Simulation summary

Crystal & Space group & System & Method & Remark & Result \\
\hline
GdTe2 & P4/nmm & (100) surface, 4.4 Å film & PBEsol & doubtful & density of electronic states g(E) within roughly 0.2 eV on either side of the Fermi level 0.481 states/eV per atom; near-E$_{F}$ spin polarization -12.91 % \\
HfTi$_{2}$SiO$_{8}$ & Cmm2, #35 & Bi-on-Ti substitution (site 2 of 2), 1-in-4 replacement & r2SCAN & - & energy of substitution 8.16 eV \\
FePdSb$_{4}$ (iron palladium antimonide) & P2$_{1}$/c, #14 & (001)-oriented surface, 12.8 Å thick & r2SCAN+rVV10 & - & WF 4.27 eV \\
ZrWMoN$_{2}$ (zirconium tungsten molybdenum nitride) & Cc, #9 & - & HSE06 & - & density of electronic states g(E) within roughly 0.4 eV on either side of the Fermi level 0.276 states/eV per atom \\